Calculated properties

Crystal & Space group & Case & Functional & Remark & Result & measured \\
\hline
MgZn5O6 & Cm & Ag substituting for Zn (site 5 of 5), 1 in 15 & MACE-MPA-0 (machine-learned potential) & - & substitution energy E$_{sub}$ 3.12 eV & - \\
Zr2InC & P63/mmc & Mg substituting for In, under -3% of biaxial strain in the (0001) plane (on the ordered crystal's own axes), 25% Mg & DFT (PBEsol) & - & lattice parameter along the a axis 3.225 angstrom; lattice parameter c 15.39 angstrom; average distance from the dopant site to its 12 nearest neighbors 3.265 angstrom; per-atom volume change ΔV/V$_{0}$ 1.315 % & - \\
S$_{4}$SnZr & No. 156 & - & LDA (VWN) & - & computed largest energy gap near the Fermi level 0.762 eV; computed energy separation between the highest filled and lowest empty states 0.762 eV & - \\
Hg$_{2}$MgS$_{2}$Se & No. 156 & (11$\bar{2}$0) face, 8.4 Å film & DFT (PBEsol) & - & electron affinity (EA) 4.55 eV & - \\
chalcopyrite AlCuSe$_{2}$ & - & (110) face, 8.0 Å film & RPBE & doubtful: it includes the strain energy of another functional's geometry & γ$_{surf}$ 0.30 J/m² & - \\
BaPtSb & No. 187 & point defect Pb$_{\mathrm{Sb}}$, 1 in 8 & revPBE & doubtful & N(E) within ~0.4 eV of E$_{F}$ 0.585 states/eV per atom & - \\
C$_{2}$GeSi$_{2}$Sn & No. 44 & (100) face, 7.8 Å film & r2SCAN meta-GGA & - & γ$_{surf}$ 1.68 J/m² & - \\
hexagonal LaCl3 & P63/m & Br substituting for Cl, 1 in 18 & MACE-MPA-0 (machine-learned potential) & - & substitution energy E$_{sub}$ 0.51 eV & - \\
vaesite (NiS$_{2}$) & - & - & DFT (PBEsol) & - & N(E) within ~0.4 eV of E$_{F}$ 0.698 states/eV per atom & - \\
CoNi$_{2}$ & No. 164 & - & DFT-LDA & - & average volume per atom 10.1 Å3/atom & - \\
ZrTiSi4 & F222 & - & r2SCAN meta-GGA & - & lattice parameter along the a axis 4.951 angstrom; b 8.481 angstrom; lattice parameter c 8.776 angstrom & - \\
hexagonal GaN & - & point defect P$_{\mathrm{N}}$, 1 in 18 & r2SCAN meta-GGA & doubtful: it includes the strain energy of another functional's geometry & substitution energy E$_{sub}$ 2.17 eV & - \\
O$_{4}$TiV & No. 65 & - & SevenNet-l3i5 (machine-learned potential) & - & average volume per atom 10.5 Å3/atom & - \\
CoNiPd & - & film, in (11$\bar{2}$0) orientation,, about 8 Å thick, with Fe for the outermost Pd & PW91 & - & magnetic moment per atom 1.27 Bohr magnetons per atom & - \\
GePt$_{2}$Si & - & film, in (100) orientation,, about 7 Å thick (on the ordered crystal's own axes), with Pb for the outermost Ge & r²SCAN+SOC & - & computed bandgap energy 0.00 eV & - \\
CoFe & Imma & (001) surface, 12.1 Å film & DFT (PBE) & - & γ$_{surf}$ 2.25 J/m² & - \\
GeMgO$_{3}$ & No. 1 & point defect V$_{\mathrm{Mg}}^{0}$ (6-fold site), 30-atom cell & DFT (PBE) & - & average nearest-neighbor outward relaxation at the defect site 0.176 angstrom; greatest distance moved by any host atom 0.434 angstrom & - \\
SnTe$_{8}$Ti$_{2}$Zr & No. 10 & - & DFT (PBE) & - & N(E) within ~0.4 eV of E$_{F}$ 0.504 states/eV per atom & - \\
CuNiZn$_{2}$ & No. 47 & point defect Co$_{\mathrm{Cu}}$, under -2.4% of biaxial strain in the (010) plane ({001} on the underlying tetragonal axes), 25% Co & DFT (PBE) & doubtful: the average over energy may be far from the value at the Fermi level itself, and can even change the other way & N(E) within ~0.4 eV of E$_{F}$ 0.426 states/eV per atom & - \\
S & No. 152 & point defect Se$_{\mathrm{S}}$, 1 in 27 & HSE06@PBE & - & computed largest energy gap near the Fermi level 3.481 eV; computed energy separation between the highest filled and lowest empty states 3.481 eV & undoped S (Fddd): band gap = 2.5 eV \\
CdH$_{2}$O$_{2}$ & No. 164 & freestanding sheet, 3 layers & PBE+D3(BJ) & - & energy of cleavage 0.55 J/m² & - \\
AlIn$_{5}$N$_{6}$ & No. 8 & point defect Sn$_{\mathrm{In}}$ (site 4 of 5), 1 in 15 & DFT (PBEsol) & - & substitution energy E$_{sub}$ 0.25 eV & - \\
InSe$_{4}$Ta$_{4}$Te$_{4}$ & No. 216 & (001) face, 5.5 Å film & DFT (PBEsol) & - & electron work function 4.51 eV & - \\
AlB$_{2}$InSb$_{4}$ & No. 8 & - & PET-OMat-S (machine-learned potential) & - & enthalpy of formation 0.37 eV per atom & - \\